Compound & Space group & System & Theory & Remark & Result \\
\hline
ordered GaTe$_{0.5}$Se$_{0.5}$ & - & isolated sheet, +3% in-plane biaxial strain & revPBE & doubtful & IP 5.5 eV \\
ZrTi2SnS8 & C2/m & -1.5% uniaxial strain along [100] & PBE+D3(BJ) & - & distance from zirconium to the furthest atom in its first coordination sphere 2.566 Å; mean ε$_{trans}$ 0.195 % \\
Ga$_{2}$RuSc & Fm$\bar{3}$m & - & r²SCAN+SOC & - & volume 15 A^3/atom \\
GeSb$_{2}$Se$_{4}$ & I$\bar{4}$m2 & at 0.5 GPa & PET-MAD-S 1.6 (machine-learned potential) & - & volume 26 A^3/atom \\